Q: What does HSE12s give for AlIrLiZr in #216?
A: The C44 is 82.77 GPa, the Poisson's ratio (Voigt–Reuss–Hill average) is 0.302, the polycrystalline longitudinal elastic wave velocity vl is 5.332 km/s, the transverse sound velocity vt of the polycrystalline aggregate is 2.840 km/s and the Debye temperature ΘD from the average sound velocity is 379.5 K.

Q: What does PET-OMat-S (machine-learned potential) give for NaAg4Br5 in I4/mmm?
A: The C44 is 9.02 GPa, the Poisson's ratio (Voigt–Reuss–Hill average) is 0.368, the polycrystalline longitudinal elastic wave velocity vl is 2.879 km/s, the transverse sound velocity vt of the polycrystalline aggregate is 1.315 km/s and the Debye temperature ΘD from the average sound velocity is 150.3 K.

Task: estimate the PET-OMat-S (machine-learned potential) result for SiTaZn2 in #123.
Answer: C44 59.96 GPa, Poisson's ratio (Voigt–Reuss–Hill average) 0.334, polycrystalline longitudinal elastic wave velocity vl 4.574 km/s, transverse sound velocity vt of the polycrystalline aggregate 2.285 km/s and Debye temperature ΘD from the average sound velocity 309.7 K

Q: What does HSEsol give for CuInNiZr in #216?
A: The C44 is 87.42 GPa, the Poisson's ratio (Voigt–Reuss–Hill average) is 0.309, the polycrystalline longitudinal elastic wave velocity vl is 5.173 km/s, the transverse sound velocity vt of the polycrystalline aggregate is 2.720 km/s and the Debye temperature ΘD from the average sound velocity is 364.2 K.

Q: What does SevenNet-0 (machine-learned potential) give for ordered Rb0.5K0.5H in #160?
A: The C44 is 5.21 GPa, the Poisson's ratio (Voigt–Reuss–Hill average) is 0.276, the polycrystalline longitudinal elastic wave velocity vl is 3.465 km/s, the transverse sound velocity vt of the polycrystalline aggregate is 1.928 km/s and the Debye temperature ΘD from the average sound velocity is 215.6 K.

Task: estimate the PBEsol result for Fe2Zn3 in P-3m1.
Answer: C44 25.32 GPa and highest spin moment of any atom 2.034 μ_B

Q: What does PET-OMat-S (machine-learned potential) give for Br6GeSbTl in #149?
A: The C44 is 5.12 GPa, the Poisson's ratio (Voigt–Reuss–Hill average) is 0.332, the polycrystalline longitudinal elastic wave velocity vl is 2.123 km/s, the transverse sound velocity vt of the polycrystalline aggregate is 1.064 km/s and the Debye temperature ΘD from the average sound velocity is 105.6 K.

Task: estimate the PET-OMat-S (machine-learned potential) result for Al2Mn3Zr in #123 (remark: doubtful: it relaxed to a cell whose proportions differ from the given one's by over 8%).
Answer: C44 66.77 GPa and Poisson's ratio (Voigt–Reuss–Hill average) 0.350

Q: What does MACE-MPA-0 (machine-learned potential) give for AgAu2Zn in #123?
A: The C44 is 43.07 GPa, the Poisson's ratio (Voigt–Reuss–Hill average) is 0.412, the polycrystalline longitudinal elastic wave velocity vl is 3.080 km/s, the transverse sound velocity vt of the polycrystalline aggregate is 1.193 km/s and the Debye temperature ΘD from the average sound velocity is 156.2 K.

Q: What does PBEsol give for MgIn3 in Pm-3m?
A: The C44 is 11.39 GPa, the Poisson's ratio (Voigt–Reuss–Hill average) is 0.403, the polycrystalline longitudinal elastic wave velocity vl is 3.021 km/s, the transverse sound velocity vt of the polycrystalline aggregate is 1.220 km/s and the Debye temperature ΘD from the average sound velocity is 142.9 K.

Q: What does PET-OMat-S (machine-learned potential) give for Ge2MgPtY in #119?
A: The C44 is 45.23 GPa, the Poisson's ratio (Voigt–Reuss–Hill average) is 0.310, the polycrystalline longitudinal elastic wave velocity vl is 4.377 km/s, the transverse sound velocity vt of the polycrystalline aggregate is 2.298 km/s and the Debye temperature ΘD from the average sound velocity is 286.6 K.

Q: What does MACE-MPA-0 (machine-learned potential) give for F6NiW in #148?
A: The C44 is 31.09 GPa, the Poisson's ratio (Voigt–Reuss–Hill average) is 0.224, the polycrystalline longitudinal elastic wave velocity vl is 3.141 km/s, the transverse sound velocity vt of the polycrystalline aggregate is 1.873 km/s and the Debye temperature ΘD from the average sound velocity is 253.8 K.

Task: estimate the SevenNet-l3i5 (machine-learned potential) result for Al3Co2 in #164.
Answer: C44 72.23 GPa, Poisson's ratio (Voigt–Reuss–Hill average) 0.296, polycrystalline longitudinal elastic wave velocity vl 7.221 km/s, transverse sound velocity vt of the polycrystalline aggregate 3.883 km/s and Debye temperature ΘD from the average sound velocity 539.7 K

Task: estimate the PBEsol result for InIrZnZr in #216.
Answer: C44 76.90 GPa and Poisson's ratio (Voigt–Reuss–Hill average) 0.411

Q: What does PET-MAD-S 1.6 (machine-learned potential) give for ordered Zr0.25Ti0.75Ag in #99?
A: The C44 is 81.48 GPa, the Poisson's ratio (Voigt–Reuss–Hill average) is 0.326, the polycrystalline longitudinal elastic wave velocity vl is 4.825 km/s, the transverse sound velocity vt of the polycrystalline aggregate is 2.450 km/s and the Debye temperature ΘD from the average sound velocity is 313.2 K.

Q: What does PET-OMat-S (machine-learned potential) give for GeHf4InN2 in #187?
A: The C44 is 98.09 GPa, the Poisson's ratio (Voigt–Reuss–Hill average) is 0.275, the polycrystalline longitudinal elastic wave velocity vl is 4.654 km/s, the transverse sound velocity vt of the polycrystalline aggregate is 2.592 km/s and the Debye temperature ΘD from the average sound velocity is 339.9 K.

Task: estimate the EAM (force field) result for Ni3Ti4W in #123 (remark: doubtful: it relaxed to a cell whose proportions differ from the given one's by over 8%).
Answer: C44 93.25 GPa, Poisson's ratio (Voigt–Reuss–Hill average) 0.330, polycrystalline longitudinal elastic wave velocity vl 5.331 km/s, transverse sound velocity vt of the polycrystalline aggregate 2.688 km/s and Debye temperature ΘD from the average sound velocity 364.8 K

Task: estimate the MACE-MPA-0 (machine-learned potential) result for ordered Hf0.5Ti0.5Li in #99.
Answer: C44 16.02 GPa, Poisson's ratio (Voigt–Reuss–Hill average) 0.293, polycrystalline longitudinal elastic wave velocity vl 3.535 km/s, transverse sound velocity vt of the polycrystalline aggregate 1.913 km/s and Debye temperature ΘD from the average sound velocity 235.8 K

Q: What does PBEsol give for CoGaIrZn in #216?
A: The C44 is 113.4 GPa, the Poisson's ratio (Voigt–Reuss–Hill average) is 0.326, the polycrystalline longitudinal elastic wave velocity vl is 5.104 km/s, the transverse sound velocity vt of the polycrystalline aggregate is 2.594 km/s and the Debye temperature ΘD from the average sound velocity is 372.2 K.

Q: What does SevenNet-l3i5 (machine-learned potential) give for YAgSi in P-6m2?
A: The C44 is 41.35 GPa, the Poisson's ratio (Voigt–Reuss–Hill average) is 0.288, the polycrystalline longitudinal elastic wave velocity vl is 4.668 km/s, the transverse sound velocity vt of the polycrystalline aggregate is 2.547 km/s and the Debye temperature ΘD from the average sound velocity is 308.0 K.

Task: estimate the N12 result for AgPtZn2 in #225.
Answer: C44 76.15 GPa and Poisson's ratio (Voigt–Reuss–Hill average) 0.407

Q: What does PET-OMat-S (machine-learned potential) give for NbScSi4Zr4 in #83?
A: The C44 is 100.1 GPa, the Poisson's ratio (Voigt–Reuss–Hill average) is 0.235, the polycrystalline longitudinal elastic wave velocity vl is 6.595 km/s, the transverse sound velocity vt of the polycrystalline aggregate is 3.881 km/s and the Debye temperature ΘD from the average sound velocity is 485.7 K.

Q: What does LDA give for BeNaSb in #187?
A: The C44 is 5.96 GPa and the Poisson's ratio (Voigt–Reuss–Hill average) is 0.275.

Q: What does PET-OMat-S (machine-learned potential) give for AuCuLa2 in #123?
A: The C44 is 17.65 GPa, the Poisson's ratio (Voigt–Reuss–Hill average) is 0.344, the polycrystalline longitudinal elastic wave velocity vl is 3.133 km/s, the transverse sound velocity vt of the polycrystalline aggregate is 1.529 km/s and the Debye temperature ΘD from the average sound velocity is 172.9 K.